Sc8Si3C3 (space group C2) / DFT (LDA) (remark: doubtful: it includes the strain energy of another functional's geometry) / Sc₄C₃–Sc₄Si₃ mixing energy (I4̄3d endmembers as reference) 140.6 meV per atom